Calculated properties

## Cl-terminated Si(111) (initially one Cl per surface Si) with 7.8 Cl atoms per nm² replaced by F, recoil ejection of SiF from the surface, outward momentum normal to the surface imparted to the entire SiF moiety, attached via 3 Si–Si bonds with its Si lying 1.61 Å beneath the topmost atom, 1.15 nm² simulation cell, 0 K
r²SCAN molecular dynamics results
remark: this method missed its lab check on differences between elements' cohesive energies; the threshold for a recoil of one of its atoms alone could be quite different
threshold energy for recoil ejection: 7.30 eV
recoil threshold energy normalised by the frozen-atom removal energy: 1.20